trigonal ordered SnS₀.₅Te₁.₅ (space group P-3m1) by optPBE-vdW -> heat of formation -0.09 eV/atom
trigonal LaAgCdSb₂ (space group P3m1) by DFT (LDA) -> calculated band gap E_g 0.29 eV
rhombohedral ordered Ga₀.₂₅Al₀.₇₅Sb₀.₂₅As₀.₇₅ (space group R3m) by DFT-r2SCAN -> volume 24.3 Å^3/atom
cubic TaAlCu₄ (space group F-43m) by DFT-r2SCAN -> D_calc 9.784 g/cc, nearest-neighbor distance averaged over all atoms 2.538 angstrom, lattice parameter a 6.795 angstrom, ⟨d_NN⟩ (Al site, 16-fold coordination) 2.849 angstrom
Si4Ge3Sn (space group Cm), -1% biaxial strain in the (001) plane by DFT-HSE06 -> volume 23.2 Å^3/atom
monoclinic Cd₂SnO₄ (space group C2/m) by DFT-HSE06 (remark: doubtful: it includes the strain energy of another functional's geometry) -> heat of formation -1.30 eV/atom
tetragonal ordered BeZn₀.₅Cd₀.₅Se₂ (space group I-4) by PET-OMat-S (machine-learned potential) -> lowest ω_opt(Γ) (< 0 if imaginary) 70.00 cm⁻¹
tetragonal BeCu₂GeTe₄ (space group I-4) by r2SCAN+D3(BJ) -> calculated band gap E_g 0.20 eV
trigonal ordered Hg₀.₂₅Zn₀.₇₅Se₀.₇₅Te₀.₂₅ (space group P3m1) by Stillinger-Weber (force field) -> volume 25.2 Å^3/atom
tetragonal TaGeSi (space group P4/mmm) by vdW-DF2 -> volume 16.9 Å^3/atom
tetragonal Rb₂PoI₆ (space group I4/m) by DFT-PBEsol -> polycrystalline shear modulus in the Voigt-Reuss-Hill approximation 4.22 GPa, Hill-averaged Young's modulus 11.25 GPa, C11 19.35 GPa, C12 4.85 GPa, C13 8.55 GPa
tetragonal LaZrSi (space group P4/nmm) by DFT-HSE06 -> calculated band gap E_g 0.00 eV
trigonal ZrHfNbN₃ (space group P3m1) by DFT-r2SCAN -> density of states within about 0.2 eV of the Fermi energy 0.331 states/eV per atom
SrAl3Si (space group I4mm) by HISS -> lowest ω_opt(Γ) (< 0 if imaginary) 121.5 cm⁻¹
orthorhombic Al₃BP₃As (space group Pmm2), (001)-plane biaxial strain: +0.75% by GFN1-xTB (tight binding) -> E(ε) − E(0) 0.775 meV atom⁻¹, ⟨σ_∥⟩ (tension positive) 0.861 GPa
α-AgAlO₂, (10-10)-plane biaxial strain: +1.5% by DFT-r2SCAN -> E(ε) − E(0) 6.293 meV atom⁻¹, ⟨σ_∥⟩ (tension positive) 6.137 GPa